DFT-PBEsol predicts that Hg2MgSTe2 (I-4m2) has a calculated density of 6.369 g/cm3, an average nearest-neighbour interatomic distance of 2.685 Å, a length of lattice vector a of 4.468 Å, a lattice parameter c of 18.62 Å and a mean distance between the magnesium site and the 4 closest atoms of 2.768 Å. DFT-r2SCAN predicts that Ta3Ti3Ir2 (R32) has a calculated density of 13.72 g/cm3, an average nearest-neighbour interatomic distance of 2.602 Å, a length of lattice vector a of 7.148 Å, a lattice parameter c of 8.784 Å and a mean distance between the tantalum site and the 14 closest atoms of 2.942 Å. DFT-r2SCAN predicts that ordered Al0.125Sc0.75In0.125N (C2/m) has a calculated density of 4.822 g/cm3, an average nearest-neighbour interatomic distance of 2.181 Å, a length of lattice vector a of 10.01 Å, a unit-cell parameter b of 4.496 Å, a lattice parameter c of 8.961 Å and a conventional unit-cell parameter β of 116.6 degrees. DFT-r2SCAN gives Ca4RhAl3 (Pmm2) a calculated density of 2.669 g/cm3, an average nearest-neighbour interatomic distance of 2.838 Å, a length of lattice vector a of 4.331 Å, a unit-cell parameter b of 4.368 Å, a lattice parameter c of 11.32 Å and a mean distance between the aluminum site and the 2 closest atoms of 2.574 Å. DFT-PBEsol predicts that Ag2CuAsSe4 (Ama2) has a calculated density of 5.988 g/cm3, an average nearest-neighbour interatomic distance of 2.416 Å, a length of lattice vector a of 9.116 Å, a unit-cell parameter b of 8.188 Å and a lattice parameter c of 9.957 Å. DFT-r2SCAN predicts that MgY2Zn2Cd2 (P-1) (P-1 order with 43% unlike pairs) has a calculated density of 5.984 g/cm3, an average nearest-neighbour interatomic distance of 2.766 Å, a length of lattice vector a of 5.772 Å, a unit-cell parameter b of 7.469 Å and a lattice parameter c of 8.071 Å. DFT-PBEsol gives TiOsFeAl (F-43m) (+2.4% equibiaxial strain in (001)) a calculated density of 9.916 g/cm3, an average nearest-neighbour interatomic distance of 2.595 Å, a shortest Os–neighbor distance in the first coordination shell of 2.595 Å, a maximum first-shell bond length around osmium of 2.595 Å and a strain along the (001) plane normal of -2.125 %. r2SCAN+D3(BJ) gives AgInS (Ima2) a calculated density of 5.721 g/cm3, an average nearest-neighbour interatomic distance of 2.494 Å, a length of lattice vector a of 6.617 Å, a unit-cell parameter b of 8.041 Å, a lattice parameter c of 11.12 Å and a mean distance between the indium site and the 2 closest atoms of 2.737 Å. DFT-r2SCAN gives Cs2RuI6 (Fm-3m) a calculated density of 4.917 g/cm3, an average nearest-neighbour interatomic distance of 3.018 Å, a length of lattice vector a of 11.51 Å and a mean distance between the cesium site and the 12 closest atoms of 4.072 Å. DFT-HSE06 predicts that Na2PbMnP2O8 (P-3m1) has a calculated density of 4.769 g/cm3, an average nearest-neighbour interatomic distance of 1.757 Å, a length of lattice vector a of 5.387 Å, a lattice parameter c of 6.901 Å and a mean distance between the lead site and the 6 closest atoms of 2.680 Å. DFT-r2SCAN predicts that Mn3Au5 (P4/mmm) has a calculated density of 14.28 g/cm3, an average nearest-neighbour interatomic distance of 2.764 Å, a length of lattice vector a of 3.378 Å, a lattice parameter c of 11.71 Å and an average first-shell bond length around the Mn site of 2.939 Å. DFT-PBEsol gives Ir3PtNi2 (P3m1) a calculated density of 18.52 g/cm3, an average nearest-neighbour interatomic distance of 2.566 Å, a length of lattice vector a of 2.690 Å, a lattice parameter c of 12.72 Å and a mean distance between the iridium site and the 12 closest atoms of 2.690 Å. DFT-r2SCAN predicts that PbZnSeTe (P3m1) has a calculated density of 6.075 g/cm3, an average nearest-neighbour interatomic distance of 2.688 Å, a length of lattice vector a of 4.141 Å, a lattice parameter c of 8.819 Å and a mean distance between the zinc site and the 4 closest atoms of 2.557 Å. DFT-r2SCAN predicts that ordered Sn0.5Ge0.5Pb4 (Imm2) has a calculated density of 7.822 g/cm3, an average nearest-neighbour interatomic distance of 2.915 Å, a length of lattice vector a of 4.782 Å, a unit-cell parameter b of 4.798 Å, a lattice parameter c of 34.22 Å and a mean distance between the lead site and the 4 closest atoms of 2.963 Å. DFT-HSE06 predicts that SnO2 (Fd-3m) (-2.4% uniaxial strain parallel to [110]) has a calculated density of 5.695 g/cm3, an average nearest-neighbour interatomic distance of 2.081 Å, a shortest O–neighbor distance in the first coordination shell of 2.074 Å, a maximum first-shell bond length around oxygen of 2.097 Å and an average transverse strain of 0.554 %. Experiment gives unstrained SnO2 (cassiterite, P42/mnm) a density of 6.99 g/cm³ (gem-quality mineral). DFT-r2SCAN gives WMn4 (I4/m) a calculated density of 10.99 g/cm3, an average nearest-neighbour interatomic distance of 2.487 Å, a length of lattice vector a of 6.248 Å, a lattice parameter c of 3.125 Å and a mean distance between the manganese site and the 14 closest atoms of 2.681 Å.